DFT results

r2SCAN meta-GGA gives the (111) MgO₅Si₂ surface (Cmme, orthorhombic) an ionization energy of 7.70 eV.
r2SCAN meta-GGA predicts that the (100) AsBiO₃ surface (P2₁/c, monoclinic) has an ionization energy of 5.90 eV.